Compound & Space group & System & Method & Remark & Result \\
\hline
gallium(III) arsenide & - & Li_i, at the lowest point of the migration energy curve & DFT-r2SCAN & a rival form or path lies close; this method missed its lab check & relaxation volume (charge +1, Fermi level at the valence band top) 9.6 Å³; relaxation volume (charge +1, Fermi level at the conduction band bottom) 27.3 Å³ \\
α-quartz SiO2 & P3221 & Ge on Si's site next to N on O's site, charge 0, spin 1/2, about C1 symmetry, nucleus: Si with 3 O at 1.60 to 1.61 Å and 1 N at 1.71 Å, 1.71 Å from the atom with the most spin & DD-PBE0 on HSE06 geometries & the isotropic part lacks core polarization & isotropic ²⁹Si hyperfine coupling a 41.4 MHz; axial ²⁹Si hyperfine coupling b (A∥ = a + 2b) 0.62 MHz \\
(2×1)-reconstructed Si(100) surface with each dimer atom capped by a single H & - & ordered monolayer of the alkyne C14H26 (Si-H* + R-C≡CH → Si-CH=CHR*, R = dodecyl), 3.38 molecules/nm², 2 per cell & r2SCAN+rVV10 on rev-vdW-DF2 geometries & this kind of calculation missed its lab check; such changes were mostly too negative & change in work function on coating (the step in the vacuum level, with no band bending) -0.87 eV \\
amorphous InGaZnO4 with 6.9 OH groups/nm² & - & C atom (bonded to 2 H, O and C) of intact adsorbed EtOH, surface concentration Γ = 0.86 nm⁻² & r2SCAN ΔSCF on r2SCAN+rVV10 geometries & not checked against measurements; one small patch, and a learned potential made the glass; the surface is metastable, as it has a lower form & core-level C 1s binding-energy shift (relative to C bonded to 2 H, O and C in gaseous EtOH) -1.20 eV; initial-state part of the C 1s shift (relative to C bonded to 2 H, O and C in gaseous EtOH) 0.39 eV; final-state (screening) part of the C 1s shift (relative to C bonded to 2 H, O and C in gaseous EtOH) -1.59 eV \\
wurtzite GaN doped with 33.3% Lu on the cation sites & - & zero stress, one Ga32Lu16N48 special quasirandom structure (SQS) & r2SCAN+rVV10 & not checked against measurements & longitudinal sound speed along c at open circuit 5.73 km/s \\
amorphous In-Ga-Zn-O (In:Ga:Zn = 2:1:2) & - & O atom (bonded to 1 In and 3 Ga; 3.56 Å from the defect) at interstitial H (charge +1; as a hydroxyl; nearest metals Ga at 2.4 Å, In at 2.4 Å, In at 2.7 Å, Zn at 2.8 Å and Zn at 3.0 Å) & LAK on r2SCAN geometries & such values missed their lab check; a learned potential made the glass & quadrupole coupling C_Q of ¹⁷O 2.88 MHz \\
hydroxylated m-ZrO2(-111) with 4.5 bridging OH/nm² & - & reaction butanal → C4H7O* + H* (as an enolate), 1.33 nm² surface unit cell, gas-phase pressure of 10 Pa & transition-state theory on r2SCAN+rVV10 & this method missed its lab check on sticking probabilities; a by-product's leaving isn't counted; includes a rearrangement of the surface; the product can fall back, so it assumes a further step that takes 1 s; with estimated vibrations & log10 of the net rate per site in s⁻¹, ignoring competing reactions (150 °C) -5.2; log10 of the net rate per site in s⁻¹, ignoring competing reactions (250 °C) -6.8; log10 of the net rate per site in s⁻¹, ignoring competing reactions (350 °C) -8.1; log10 of the net rate per site in s⁻¹, ignoring competing reactions (450 °C) -9.0 \\
1T-HfS2 & P-3m1 & Ge on S's site & r2SCAN+rVV10 with HSE06 band edges & unreliable, as a larger cell changes the relaxation energy greatly & relaxation energy (hole capture at charge 0) 0.49 eV; mean phonon energy (hole capture at charge 0) 20 meV \\
amorphous In-Ga-Zn-O (In:Ga:Zn = 3:1:2) & - & O atom (neighbours Zn at 1.94 Å (which has 4 O), In at 2.08 Å (5 O), In at 2.13 Å (5 O); 2.63 Å from the defect) at an O vacancy holding two H (charge 0; as two H on metals; the missing O was bonded to 4 In; nearest metals In at 1.9 Å, In at 2.2 Å, In at 2.4 Å, In at 2.4 Å and Ga at 3.4 Å) & LAK ΔSCF on r2SCAN geometries & not checked against measurements; a learned potential made the glass & core-level O 1s binding-energy shift (relative to its element's mean in the defect-free film) -0.63 eV \\
the Σ13 (320)[001] symmetric tilt grain boundary in CsCl-type IrAl & - & - & DFT-r2SCAN & - & shortest Al-Al distance 2.49 Å; shortest Al-Ir distance 2.48 Å; shortest Ir-Ir distance 2.75 Å \\
adsorbate-free W (110) facet & - & S atom (bonded to H and C, and to 2 W of the surface) of intact adsorbed PhSH, surface concentration Γ = 0.88 nm⁻² & RPBE ΔSCF on r2SCAN+rVV10 geometries & its lab check passed, but had no case like this; at best metastable, as a reacted form is lower & core-level S 2p3/2 binding energy (from the Fermi level, calibrated to one measured line) 164.18 eV \\
clean RuAl(110) slab & - & surface Al atom (bonded to 6 Ru and 3 Al, and to O of the adsorbate; 0.1 Å above the adsorbate-free surface's top heavy atom) beside reacted Si(OEt)4 (split into C6H15O3Si (on Al and Ru) and C2H5O (on Al and Ru)), surface concentration Γ = 1.00 nm⁻² & r2SCAN+rVV10 & other products may be lower & shortest bond length Al-Ru 2.52 Å; longest bond length Al-Ru 2.74 Å; shortest bond length Al-Al 2.92 Å; longest bond length Al-Al 3.02 Å; bond length Al-O (to the adsorbate) 1.83 Å \\
an α-In2Se3-type monolayer of Ga2S3 & - & at -1% biaxial strain, in a form with sixfold metals and the middle anion centred (AbCaB), on the polar form's lattice & DFT (LDA) & not checked against measurements & energy relative to the polar form 280.26 meV per 5-atom cell \\
titanium disilicide & #70 & P bound to the Si vacancy & PBEsol on rescaled r2SCAN geometries & not checked against measurements; a lower, broken-up form of the interstitial isn't counted & log10 of the vacancies per host atom needed to trap half of the P (100 °C) -75.9; log10 of the vacancies per host atom needed to trap half of the P (400 °C) -41.8; log10 of the vacancies per host atom needed to trap half of the P (800 °C) -26.1 \\
Co(CO)3(NO) on Co/Si-terminated CoSi(100) & - & - & r2SCAN+rVV10//rev-vdW-DF2 & the same calculation in rev-vdW-DF2 missed its lab check on binding energies; a pose with a barely broken bond is lower; some starts fell apart, so it may be short-lived; the slab's lower magnetic state isn't used & harmonic free energy of adsorption at 10 Pa (200 °C) -0.86 eV; harmonic free energy of adsorption at 10 Pa (300 °C) -0.56 eV; harmonic free energy of adsorption at 10 Pa (400 °C) -0.26 eV \\
CH3CC* → CH2CC* + H* on Ni(111) & - & - & harmonic transition-state theory on rev-vdW-DF2 & this method missed its lab check on barriers & log10 of the forward rate constant in s⁻¹ (200 °C) 5.9; log10 of the forward rate constant in s⁻¹ (300 °C) 7.1; log10 of the forward rate constant in s⁻¹ (400 °C) 7.9; log10 of the backward rate constant in s⁻¹ (300 °C, per site at unit coverages) 8.1 \\
dissociation step N2H4(ad) → 2 NH2(ad) on Rh(111) initially covered with 1.3 × 10¹⁴ acac per cm² & - & 1.57 nm² cell, acac: acetylacetonate & r2SCAN+rVV10//rev-vdW-DF2 & the same calculation in rev-vdW-DF2 missed its lab check on clean surfaces' barriers; the slab's lower magnetic state isn't used & activation barrier from the adsorbed reactant 0.61 eV; reverse activation barrier from the separately adsorbed products 1.84 eV \\
O vacancy close to the interface of polar 4H-SiC surfaces with nitrided SiO2 & - & defect 2.3 Å deep in amorphous SiO2 from interface no. 2, nitridated SiO2 on the C face of (000-1) 4H-SiC, at a site bound to 2 Si & DFT-HSE06 & one site in one model; shallow levels aren't counted & stable charge with the Fermi level at the VBM of 4H-SiC 2 e; stable charge with the Fermi level at the CBM of 4H-SiC 0.00 e \\
O_P substitutional impurity in free-standing 2D black phosphorus (phosphorene) & - & - & dielectric-dependent range-separated hybrid r2SCAN & - & most stable charge with Fermi level in mid gap 0.00 e; highest stable charge 1 e; lowest stable charge -1 e \\
complexation reaction [Ag(H2O)5]⁺ + C2O4²⁻ → [Ag(C2O4)(H2O)2]⁻ + 3 H2O in water & - & ligand, in any protonation state: oxalate & PBE0-D3(BJ)/SMD//B3LYP-D4 with no outer waters & the same calculation in ωB97M-V/SMD missed its lab check; the method's mean absolute error on like measurements is 8.8 log units; a structure keeps a stray imaginary mode & log10 of the binding constant at 25 °C 7.4 \\
4H-SiC & P63mc & vacancy of C next to a vacancy of C, 4H polytype, charge +1, spin 1/2, on the hexagonal site of C and the quasi-cubic site of C, about Cs symmetry, nucleus: Si with 3 C at 1.87 to 1.91 Å and 1 Si at 2.62 Å, with the most spin, mean of 2 alike & PBEsol on HSE06 geometries & the isotropic part lacks core polarization & isotropic ²⁹Si hyperfine coupling a -196 MHz; axial ²⁹Si hyperfine coupling b (A∥ = a + 2b) -26.6 MHz \\
face-centered cubic metallic lead & - & (001) surface orientation, in-plane transport direction orthogonal to [110], no grain boundaries, purely diffuse surface scattering & r2SCAN + a Boltzmann size-effect model & the phonons aren't converged; the lattice has imaginary phonons at 295 K in one or more functionals & thin-film resistivity at 295 K (5 nm thick) 29.1 μΩ cm; thin-film resistivity at 295 K (10 nm thick) 23.3 μΩ cm; thin-film resistivity at 295 K (20 nm thick) 20.4 μΩ cm \\
O vacancy near the amorphous SiO2/amorphous InGaZnO4 interface & - & 2.2 Å into the amorphous InGaZnO4 from interface 1, total charge 0, reaction: the O vacancy + H2 → 2 H on its cations & DFT-HSE06 & one path at one site in one model; may include a change elsewhere in the stack; not checked against measurements & forward barrier 0.71 eV; reverse barrier 0.76 eV; reaction energy (final less initial state) -0.06 eV \\
gas-phase reaction Ru(C2H5)Cp(CO) + SiH3OH → RuH(OSiH3)(C2H5)Cp(CO) & - & second reactant: a molecular model of a lone silanol, in its smallest model; surface modeled: silica & PW6B95-D3(BJ)//ωB97X-D3(BJ) & not checked against measurements; a species has a lower, rearranged form & reaction enthalpy at 298 K 44.0 kJ/mol \\
Si–N bond cleavage by F⁻ in the silicon nitride cluster model Si(NH2)3-NHSi(OH)3 in aqueous solution & - & with 3 extra explicit water molecules and 1 M etchant, via an associative route & r2SCAN-D4/SMD//B3LYP-D4 & this method missed its lab check; ωB97M-V's Si-N barriers are far below those from measured etch rates & Gibbs energy barrier at 25 °C (largest rise from the reactants or any minimum reached first) 42.8 kJ/mol; log10 of the Eyring rate per bond in s⁻¹ (25 °C, 1 mol/L of etchant) 5.3 \\
amorphous In-Ga-Zn oxide (In:Ga:Zn = 1:1:2) & - & Zn atom (bonded to 4 O; 2.93 Å from the defect) at an O vacancy (charge +2; the missing O was bonded to 1 In, 1 Ga and 2 Zn; nearest metals Zn at 2.4 Å, In at 2.5 Å, Zn at 2.7 Å, Zn at 2.9 Å and Ga at 3.0 Å) & DFT-r2SCAN & such values missed their lab check; a learned potential made the glass; includes a lasting rearrangement of the glass & quadrupole coupling C_Q of ⁶⁷Zn 20.6 MHz; field-gradient asymmetry η 0.47 \\
Co(0001) (clean surface) & - & ordered monolayer of the phosphonic acid C4H11O3P (R-PO(OH)2 → RPO3* + H2, R = butyl) & BEEF-vdW on rev-vdW-DF2 geometries & not checked against measurements; a small difference, which magnifies errors & reaction energy per added molecule (on going from 3.17 to 3.81 per nm², negative if favourable) 1.3 eV; reaction energy per added molecule (on going from 3.81 to 4.76 per nm², negative if favourable) -3.2 eV \\
Bi substituting for S in free-standing monolayer 2H-MoS2 & - & - & DFT-HSE06 & such sites, shapes and spins missed their lab check & net spin moment (charge -1) 0.0 μB; distance from the Bi atom to its nearest neighbour, Mo (charge -1) 2.82 Å; Bader charge of the Bi atom (charge -1) 0.25 e \\
gaseous 1-C4F8 & - & name: octafluoro-1-butene & ωB97X-D3(BJ) & - & least positive Hirshfeld charge on one F atom -0.06 e; most positive Hirshfeld charge on one F atom -0.03 e; least positive Hirshfeld charge on one C atom -0.03 e; most positive Hirshfeld charge on one C atom 0.20 e \\
gaseous Nb(C5H4tBu)2Cl2 & - & from the crystal with space group P212121, 4 formula units per primitive cell & r2SCAN on an unrelaxed geometry taken from a crystal & - & energy of the S = 3/2 state relative to the S = 1/2 state 357 kJ/mol \\
bare (111) face of iridium & - & reaction H2 → H* + H*, 1.02 nm² supercell & r2SCAN+rVV10 & not checked against measurements & reaction energy (from the separated reactants to the adsorbed products) -0.95 eV \\
solid Ga(C5H10NOS)3 (C5H10NOS has SMILES CCN(CC)C(=O)[S-]) & - & P-1 molecular solid, 2 f.u. in each primitive cell, hypothetical packing borrowed from the analogous indium compound & rev-vdW-DF2 & this method missed its lab check on differences between like compounds; this functional's sublimation energies depend on the pseudopotentials & static sublimation energy (no vibrations) 179.3 kJ/mol; sublimation enthalpy at 298 K (estimated as the static energy minus 2RT) 174.3 kJ/mol; energy to separate the crystal into unrelaxed molecules 200.6 kJ/mol; energy change of a free molecule on relaxing from its shape in the crystal -21.4 kJ/mol \\